DFT (r2SCAN) gives layered hexagonal MgMoN2 a calculated E_g (direct) of 1.79 eV.
DFT (r2SCAN) predicts that Sr3SiO5 (P4/ncc) has a calculated E_g (direct) of 4.67 eV.